First-principles data

With DD-RSH-CAM with spin-orbit coupling, we obtain for CsSbSe2 [P-1] a computed energy by which the lowest direct gap exceeds the band gap with the DD-RSH-CAM functional of 0.04 eV.

Calculations on Ba2Hf3O8 [C2/m] with DD-RSH-CAM with spin-orbit coupling yield a computed energy by which the lowest direct gap exceeds the band gap with the DD-RSH-CAM functional of 0.10 eV.

Calculations on cubic zinc(II) selenide with DD-RSH-CAM with spin-orbit coupling yield a computed energy by which the lowest direct gap exceeds the band gap with the DD-RSH-CAM functional of 0.00 eV.

With DD-RSH-CAM, we obtain for pyrochlore praseodymium zirconate (remark: 4f levels left out) a computed energy by which the lowest direct gap exceeds the band gap with the DD-RSH-CAM functional of 0.09 eV.